Calculated properties

According to PBEsol, an ordered Hf<sub>0.5</sub>Ti<sub>0.5</sub>B(100) slab (space group Pmn2<sub>1</sub>, no. 31) (9.4 Å film) has a work function φ of 3.8 eV.
At the r2SCAN level, a Ga1 P1(110) slab (9.7 Å film) shows an E<sub>surf</sub> of 0.9 J m⁻². Experimentally, the (110) surface of Ga1 P1 (F-43m) has a surface energy of 1.9 J/m² (zinc-blende, (110) face).